DFT results

We ran r²SCAN on actinium iridium oxide (Ac$_2$Ir$_2$O$_7$) (space group Fd-3m) and found that its formation energy is -2.12 eV atom⁻¹.
We ran r²SCAN on WKO$_3$F (space group P321) and found that its formation energy is -2.56 eV atom⁻¹.
When FeSi16C15 (space group Cm) is calculated with r²SCAN, the formation energy is -0.14 eV atom⁻¹.
We ran r²SCAN on Ta$_2$NiPt$_3$ intermetallic (space group Pmmm) and found that its formation energy is -0.67 eV atom⁻¹.